* N2 Ti1 Zr2 (C2/m, No. 12): r2SCAN min. internuclear distance 2.035 Å
* ZrSnSe4 (Pmn21): vdW-DF-cx (remark: doubtful: it includes the strain energy of another functional's geometry) formation energy from the elements -0.8 eV atom⁻¹